Formula & Space group & Case & Theory & Result \\
\hline
tetragonal As$_2$BaCoNi & I$\bar{4}$m2 & - & LDA & N(E) within ~0.2 eV of E$_F$ 1.018 states/eV per atom; spin polarization around the Fermi energy -13.65 %; max. atomic spin moment m$_s$ 0.389 μ_B \\
NiTe & R-3m & - & r2SCAN-L & N(E) within ~0.2 eV of E$_F$ 0.696 states/eV per atom; mean Fermi velocity ⟨v$_F$⟩ 4.872 10⁵ m/s \\
monoclinic As$_3$Ge$_2$PSn$_2$ & C2 & - & BLYP & N(E) within ~0.2 eV of E$_F$ 0.254 states/eV per atom \\
CdTl2SiSe4 & I-42m & on the lattice of MgTl2SiSe4 & HSE06 & calculated energy gap 1.3 eV \\